Computed values

- Ba2ZrTiO6 (space group Fm-3m, #225): GGA-PBEsol ΔE_mix vs. Pm-3m BaTiO3 and Pm-3m BaZrO3 -3.712 meV per atom